Crystal & Space group & System & Functional & Remark & Result \\
\hline
Si(CH$_3$)(OH)$_2$–OH + HF (aqueous Si–O cleavage, low-k organosilicate cluster model) & - & associative pathway, 3 additional explicit waters, etchant concentration 1 mol/L & ωB97M-V/SMD//B3LYP-D4 & this method missed its lab check; the change with temperature is unreliable & Gibbs energy barrier at 80 °C (largest rise from the reactants or any minimum reached first) 84.1 kJ/mol; log10 of the Eyring rate per bond in s⁻¹ (80 °C, 1 mol/L of etchant) 0.4 \\
tetragonal (P42/nmc) Hf0.5Zr0.5O2 with La on 3.12% of the cation sites, Gd on 3.12% of the cation sites and compensating vacancies on 1.56% of the O sites & - & stress-free, one quasi-random Hf15Zr15LaGdO63 cell & r2SCAN+rVV10 & the tetragonal cell is distorted, and is tetragonal only on average & mean Bader charge of La 2.15 e; mean Bader charge of Hf 2.73 e; mean Bader charge of Zr 2.69 e; mean Bader charge of Gd 2.22 e; mean Bader charge of O -1.36 e \\
dehydrated amorphous SiO$_2$ with strained, exposed Si sites and 1.4 free OH/nm² & - & C atom (in CF2; bonded to 2 F, and to O and Si of the surface) of reacted CF2 (inserted into a surface Si-O bond), θ = 0.69 nm⁻² & PBEsol ΔSCF on r2SCAN+rVV10 geometries & its lab check passed, but had no case like this; one small patch, and a learned potential made the glass; the surface is metastable, as it has a lower form; other products may be lower & core-level C 1s binding energy (from the vacuum level of the adsorbate-free surface, calibrated to one measured line) 296.36 eV \\
beta-nickel monoaluminide & - & Al vacancy defect & r²SCAN & not checked against measurements & relaxation volume -5.7 Å³; slope of the formation energy with tensile biaxial strain in the (001) plane 45 meV/%; slope of the formation energy with tensile strain under uniaxial stress along [100] 14 meV/% \\
(0001) face of beta-Si$_3$N$_4$ carrying 6.0 NH$_2$ sites and 6.0 NH sites per nm² & - & band of the symmetric N-H stretch of weakly hydrogen-bonded NH2 bonded to Hf and Si (one mode per cell) at the reacting site after the step N-H* + Hf(OMe)4 → N-Hf(OMe)3* + MeOH, slab model with a cell area of 1.5 nm² & r2SCAN+rVV10 & such values missed their lab check in r2SCAN+rVV10; the product may have lower forms; rough for a hydrogen-bonded group & anharmonic wavenumber (Morse estimate) 3322 cm-1 \\
(001)-oriented tetragonal zirconium trialuminide surface & I4/mmm & outer planes as cut: Al2/Al/Zr/Al2 at depths of 0.0/2.2/2.3/4.3 Å, axes: 4.0 × 4.0 × 17.3 Å & rev-vdW-DF2 & not checked against measurements & surface energy (at mid-range chemical potentials) 1.6 J/m²; surface energy (Al-poor limit) 1.7 J/m²; surface energy (Al-rich limit) 1.4 J/m² \\
trigonal Ga$_3$Pt$_2$ & P$\bar{3}$m1 & DFT-r2SCAN optimised crystal structure & r²SCAN & - & product ρλ of resistivity and mean free path (constant mean free path, along a) 13.1 ×10⁻¹⁶ Ω m²; product ρλ of resistivity and mean free path (constant mean free path, along c) 25.4 ×10⁻¹⁶ Ω m²; product ρλ of resistivity and mean free path (constant mean free path, from the conductivity's mean over directions) 15.7 ×10⁻¹⁶ Ω m² \\
Ge(001)-(2×1) with all other surface sites capped by Cl & - & reaction B2H6(g) → BH3* + BH3(g) (dissociative adsorption) at the two atoms of one dimer (bare Ge and bare Ge), 2.56 nm² simulation cell & RPBE//r2SCAN+rVV10 & not checked against measurements & adsorption energy before reaction (negative if bound) -0.01 eV; reaction energy (from the separated reactants to the separated products) 1.15 eV \\
Mg and Hf co-doped wurtzite GaN (8.33% and 8.33% of cation sites, respectively) & - & σ = 0, Ga$_{40}$Mg$_4$Hf$_4$N$_{48}$ SQS (one configuration), homogeneous P reversal, wurtzite → h-BN-like → inverted wurtzite & r²SCAN & not checked against measurements & switching barrier 348.3 meV per formula unit; energy of the reversed state relative to the start, with the dopants left in place 3.3 meV per formula unit; spontaneous polarization (half the charge switched along c) 126.2 μC/cm² \\
the reaction H2* + Cl* → HCl* + H* on Ru(0001) precovered with 6.9 Cl per nm² & - & 1.02 nm² cell & harmonic transition-state theory on RPBE//rev-vdW-DF2 & - & log10 of the forward rate constant in s⁻¹ (200 °C, per site at unit coverages) -1.5; log10 of the forward rate constant in s⁻¹ (300 °C, per site at unit coverages) 0.3; log10 of the forward rate constant in s⁻¹ (400 °C, per site at unit coverages) 1.6 \\
Hf(H$_3$SiO$_4$)(OH)$_4$(H$_2$O)⁻ (aq) & - & octahedral, singlet, ligand bound by 1 O, protonated at O ×3; ligand, in any protonation state: silicate & B3LYP-D4/C-PCM with no outer waters & - & bond length from Hf to the ligand's O 2.107 Å; shortest bond length from Hf to hydroxide 2.056 Å; longest bond length from Hf to hydroxide 2.112 Å; bond length from Hf to water 2.350 Å \\
O-loss channel forming IrH⁻ in DEA to gaseous Ir(O)H & - & - & CCSD(T)//ωB97X-D3(BJ) & not checked against measurements; some of this molecule's thresholds have a large triples correction & thermochemical threshold energy at 0 K 3.29 eV \\
InGaZnO$_4$ in a low-density amorphous state at 5.24 g/cm³ & - & Ga atom (bonded to 4 O at 1.80 to 1.96 Å), defect-free quenched configuration #6 & LAK on r2SCAN geometries & such values missed their lab check; a learned potential made the glass & quadrupole coupling C_Q of ⁷¹Ga -25.0 MHz \\
capacitor at V = 0 (film: wurtzite GaN (0001), both electrodes: CoSi$_2$ (111) with Si termination) & - & abrupt single-domain model, 8 cation planes across the film, CoSi$_2$ (Fm-3m fluorite) lattice-matched to the film by strain & r2SCAN+rVV10 & the same calculation in HSE06 missed its lab check; an electrode reconstructed; a band edge is near the Fermi level in r2SCAN+rVV10, so carriers may spill into the film; in GaN, electron barriers came out too high and hole barriers too low & electron barrier (interface that the polarization points away from) 0.24 eV; electron barrier (interface that the polarization points toward) 1.17 eV; hole barrier (interface that the polarization points away from) 2.05 eV; hole barrier (interface that the polarization points toward) 1.13 eV \\
O-deficient, In-doped monoclinic HfO$_2$ (P21/c), 6.25% of cation sites holding In and 1.56% of O sites empty for charge neutrality & - & polar-phase (001) in-plane lattice, ε$_∥$ = 0%, this phase in its lowest-energy epitaxial orientation, single quasirandom Hf$_{30}$In$_2$O$_{63}$ supercell & GGA-PBEsol & not checked against measurements & mean static permittivity (at fixed strain) 18.0; static permittivity normal to the film (at fixed strain, with its long axis along the film's normal and its twofold axis in the film's plane) 15.2; mean optical permittivity 4.94; lowest principal static permittivity (at fixed strain) 14.9; middle principal static permittivity (at fixed strain) 19.3; highest principal static permittivity (at fixed strain) 19.8 \\
intermediate in the aqueous oxidation of the Si-Ge bond of SiF3-GeH3 (a cluster model of SiGe) by peracetic acid & - & 3 further explicit waters, etchant at 1 mol/L, multistep oxidation; at this point: adduct & B3LYP-D4/C-PCM & - & Si-Ge distance (bond to the leaving group) 2.410 Å; Si-O distance (new bond) 1.809 Å; angle between the new bond and the bond to the leaving group 85 degrees \\